DFT results

With DFT-r2SCAN, we obtain for a neutral O vacancy (next to 2 Ti) in tetragonal PbTiO3 (P4mm) (under +2% of biaxial strain in the (001) plane, 40-atom cell, from the pure elements) a defect formation enthalpy ΔH$_{f}$ of 5.2 eV.